Computed values

When monoclinic Tl2AgF8 [No. 12] is calculated with DFT-r2SCAN, the closest Ag–F contact distance is 2.02 Å and the closest Tl–F contact distance is 2.16 Å.
When orthorhombic RaLa2Cr2TiO9 [No. 65] is calculated with r2SCAN+U, the closest Cr–O contact distance is 1.96 Å, the closest Ti–O contact distance is 1.96 Å, the closest La–O contact distance is 2.54 Å and the closest Ra–O contact distance is 2.81 Å.
We ran DFT-r2SCAN on rhombohedral K2AgIn3F12 [No. 166] and found that its closest In–F contact distance is 2.02 Å, its closest Ag–F contact distance is 2.59 Å and its closest K–F contact distance is 2.62 Å.
When cubic NiGe2 [No. 225] is calculated with DFT-r2SCAN, the closest Ni–Ge contact distance is 2.46 Å.
When triclinic C24H30N6O6S2 [No. 2] is calculated with r2SCAN+rVV10, the closest H–N contact distance is 1.01 Å, the closest C–H contact distance is 1.08 Å, the closest C–N contact distance is 1.33 Å, the nearest-neighbour spacing d(C–C) is 1.37 Å and the closest O–S contact distance is 1.46 Å.
We ran r2SCAN+rVV10 on monoclinic C8H16Cl2S2Se [No. 15] and found that its closest C–H contact distance is 1.09 Å, its closest C–S contact distance is 1.82 Å and its closest Se–Cl contact distance is 2.43 Å.
When triclinic RbAgNb4P2S20 [No. 1] is calculated with r2SCAN+rVV10, the closest P–S contact distance is 2.00 Å, the nearest-neighbour spacing d(S–S) is 2.03 Å, the closest Ag–S contact distance is 2.47 Å, the closest Nb–S contact distance is 2.49 Å and the closest Rb–S contact distance is 3.37 Å.
We ran DFT-r2SCAN on Zr2PdZn2 [P4/mbm] and found that its nearest-neighbour spacing d(Zn–Zn) is 2.48 Å, its closest Pd–Zn contact distance is 2.64 Å and its closest Zr–Zn contact distance is 2.72 Å.
When orthorhombic Rb7H5Se [No. 63] is calculated with r2SCAN+rVV10, the closest Rb–H contact distance is 2.81 Å and the closest Rb–Se contact distance is 3.28 Å.
When rhombohedral NaLi2CeBr6 [No. 146] is calculated with r2SCAN+U, the closest Li–Br contact distance is 2.68 Å, the closest Ce–Br contact distance is 2.92 Å and the closest Na–Br contact distance is 2.92 Å.
When monoclinic V2Pd8Pt [No. 12] is calculated with DFT-r2SCAN, the closest V–Pd contact distance is 2.65 Å and the closest Pd–Pt contact distance is 2.73 Å.
When AgAu2 [Immm] is calculated with DFT-r2SCAN, the nearest-neighbour spacing d(Ag–Ag) is 2.89 Å and the nearest-neighbour spacing d(Au–Au) is 2.89 Å.
We ran r2SCAN+rVV10 on tetragonal Tl3Re2OCl10 [No. 139] and found that its closest Re–O contact distance is 1.84 Å, its closest Re–Cl contact distance is 2.35 Å and its closest Tl–Cl contact distance is 3.23 Å.
We ran DFT-r2SCAN on tetragonal Y2Ni4RuGe3 [No. 115] and found that its closest Ni–Ge contact distance is 2.35 Å, its closest Ni–Ru contact distance is 2.40 Å and its closest Y–Ge contact distance is 3.05 Å.
We ran r2SCAN+rVV10 on rhombohedral Cs4La3YS8 [No. 166] and found that its closest Y–S contact distance is 2.80 Å, its closest La–S contact distance is 2.89 Å and its closest Cs–S contact distance is 3.49 Å.
We ran r2SCAN+rVV10 on monoclinic Ag2MnTe3 [No. 15] and found that its closest Mn–Te contact distance is 2.73 Å and its closest Ag–Te contact distance is 2.80 Å.
We ran DFT-r2SCAN on rhombohedral Ti2Ni3Sn2 [No. 160] and found that its closest Ni–Sn contact distance is 2.55 Å and its closest Ti–Ni contact distance is 2.55 Å.
When cubic SrCaFeSnO6 [No. 216] is calculated with r2SCAN+U, the closest Fe–O contact distance is 1.92 Å, the closest Sn–O contact distance is 2.02 Å, the closest Ca–O contact distance is 2.78 Å and the closest Sr–O contact distance is 2.78 Å.
We ran DFT-r2SCAN on tetragonal Ti3PtZn2 [No. 99] and found that its closest Ti–Pt contact distance is 2.64 Å and its closest Ti–Zn contact distance is 2.71 Å.
We ran DFT-r2SCAN on ScPdAu6 [C2/m] and found that its nearest-neighbour spacing d(Au–Au) is 2.88 Å, its closest Pd–Au contact distance is 2.88 Å and its closest Sc–Au contact distance is 2.89 Å.
We ran DFT-r2SCAN on rhombohedral Y4NiIr2 [No. 166] and found that its closest Y–Ir contact distance is 2.92 Å and its closest Y–Ni contact distance is 2.94 Å.
When SrBi2OsO8 [Cmmm] is calculated with DFT-r2SCAN, the closest Os–O contact distance is 1.81 Å, the closest Bi–O contact distance is 2.16 Å and the closest Sr–O contact distance is 2.46 Å.
We ran DFT-r2SCAN on tetragonal Ba3Zn2In [No. 123] and found that its closest Ba–Zn contact distance is 3.55 Å and its closest Ba–In contact distance is 3.65 Å.
When rhombohedral GdAuS2 [No. 166] is calculated with r2SCAN+rVV10, the closest Au–S contact distance is 2.28 Å and the closest Gd–S contact distance is 2.76 Å.